With isotropic Eliashberg theory in r2SCAN, we obtain for In2 N1 Sc2 (space group R-3m) a r2SCAN superconducting transition temperature from isotropic Eliashberg theory including any spin-orbit correction of 0.8 K.
With Eliashberg theory (on r2SCAN's linear response, with PBEsol's spin-orbit correction), we obtain for Hf3 N4 Y1 (space group R-3m) (spin-orbit: if heavy) a r2SCAN superconducting transition temperature from isotropic Eliashberg theory including any spin-orbit correction of 7.2 K, a r2SCAN superconducting critical temperature from the anisotropic Eliashberg equations with any spin–orbit coupling (SOC) correction applied of 7.7 K, a λep of 0.71, an electron-phonon-coupling-weighted log-average phonon energy of 25.9 meV, a Sommerfeld coefficient γ (r2SCAN, SOC-corrected where applicable) of 8.62 mJ/(mol K²) and a clean-limit London penetration depth (r2SCAN, with any spin-orbit correction) of 36 nm.
With isotropic Eliashberg theory in r2SCAN, we obtain for Ge1 Si1 Ti1 (space group Cmcm) (spin-orbit: if heavy) a r2SCAN superconducting transition temperature from isotropic Eliashberg theory including any spin-orbit correction of 0.0 K.
With isotropic Eliashberg theory in r2SCAN, we obtain for Zr3NbC4 (space group R-3m) a r2SCAN superconducting transition temperature from isotropic Eliashberg theory including any spin-orbit correction of 5.0 K.
Calculations on Ru1 Zr3 (space group I-42m) (spin-orbit: if heavy) with isotropic Eliashberg theory in r2SCAN yield a r2SCAN superconducting transition temperature from isotropic Eliashberg theory including any spin-orbit correction of 9.8 K.
With isotropic Eliashberg theory in r2SCAN, we obtain for Ca1 Cu4 P2 (space group P2_1/c) (spin-orbit: if heavy) a r2SCAN superconducting transition temperature from isotropic Eliashberg theory including any spin-orbit correction of 0.0 K.
With isotropic Eliashberg theory in r2SCAN, we obtain for Ag1 Zr2 (space group I4/mmm) (spin-orbit: if heavy) a r2SCAN superconducting transition temperature from isotropic Eliashberg theory including any spin-orbit correction of 0.0 K.
Calculations on Hf4BN3 (space group R-3m) (spin-orbit: if heavy) with Eliashberg theory (on r2SCAN's linear response, with PBEsol's spin-orbit correction) yield a r2SCAN superconducting transition temperature from isotropic Eliashberg theory including any spin-orbit correction of 7.0 K, a r2SCAN superconducting critical temperature from the anisotropic Eliashberg equations with any spin–orbit coupling (SOC) correction applied of 8.3 K, a λep of 0.74, an electron-phonon-coupling-weighted log-average phonon energy of 22.8 meV, a Sommerfeld coefficient γ (r2SCAN, SOC-corrected where applicable) of 7.83 mJ/(mol K²) and a clean-limit London penetration depth (r2SCAN, with any spin-orbit correction) of 50 nm.
Calculations on La6 Si2 Zn1 (space group Immm) with isotropic Eliashberg theory in r2SCAN yield a r2SCAN superconducting transition temperature from isotropic Eliashberg theory including any spin-orbit correction of 1.0 K.
With Eliashberg theory (on r2SCAN's linear response, with PBEsol's spin-orbit correction), we obtain for Ca1 Ni2 Sn1 (space group P6_3/mmc) (spin-orbit: if heavy) a r2SCAN superconducting transition temperature from isotropic Eliashberg theory including any spin-orbit correction of 0.0 K, a r2SCAN superconducting critical temperature from the anisotropic Eliashberg equations with any spin–orbit coupling (SOC) correction applied of 0.0 K, a λep of 0.27, an electron-phonon-coupling-weighted log-average phonon energy of 12.2 meV, a Sommerfeld coefficient γ (r2SCAN, SOC-corrected where applicable) of 6.60 mJ/(mol K²) and a λ × mean-squared phonon energy from r2SCAN (SOC correction included, if any) of 59 meV².
With isotropic Eliashberg theory in r2SCAN, we obtain for La2 Rh1 Zn16 (space group R3m) a r2SCAN superconducting transition temperature from isotropic Eliashberg theory including any spin-orbit correction of 1.1 K.
Calculations on PrAg2In (space group Fm-3m) with isotropic Eliashberg theory in r2SCAN yield a r2SCAN superconducting transition temperature from isotropic Eliashberg theory including any spin-orbit correction of 0.3 K.
Calculations on LiCa3Ni (space group Pnma) (spin-orbit: if heavy) with isotropic Eliashberg theory in r2SCAN yield a r2SCAN superconducting transition temperature from isotropic Eliashberg theory including any spin-orbit correction of 0.0 K.
Calculations on As1 Sc3 Te2 (space group R-3m) (spin-orbit: if heavy) with Eliashberg theory (on r2SCAN's linear response, with PBEsol's spin-orbit correction) yield a r2SCAN superconducting transition temperature from isotropic Eliashberg theory including any spin-orbit correction of 0.0 K, a r2SCAN superconducting critical temperature from the anisotropic Eliashberg equations with any spin–orbit coupling (SOC) correction applied of 0.0 K, a λep of 0.33, an ω_log (r2SCAN, with any SOC correction) of 16.5 meV, a Sommerfeld coefficient γ (r2SCAN, SOC-corrected where applicable) of 13.66 mJ/(mol K²) and a λ × mean-squared phonon energy from r2SCAN (SOC correction included, if any) of 127 meV².
With isotropic Eliashberg theory in r2SCAN, we obtain for Mg1 Ni1 Ti1 (space group P4/nmm) a r2SCAN superconducting transition temperature from isotropic Eliashberg theory including any spin-orbit correction of 1.9 K.
With isotropic Eliashberg theory in r2SCAN, we obtain for rock-salt TmS a r2SCAN superconducting transition temperature from isotropic Eliashberg theory including any spin-orbit correction of 3.9 K.
With isotropic Eliashberg theory in r2SCAN, we obtain for Mg1 Pd2 (space group Pnma) a r2SCAN superconducting transition temperature from isotropic Eliashberg theory including any spin-orbit correction of 0.0 K.